AuIn2BiSe2 (I-4m2); r2SCAN meta-GGA; formation energy: -0.23 eV/atom
RbCuC2 (#131); r2SCAN meta-GGA; formation energy: 0.17 eV/atom
Sc6PBi5 (#12); vdW-DF-C09 (remark: doubtful: it includes the strain energy of another functional's geometry); formation energy: -0.85 eV/atom
Pd8CuAgIn6 (#139); DFT-LDA (remark: doubtful: it includes the strain energy of another functional's geometry); formation energy: -0.39 eV/atom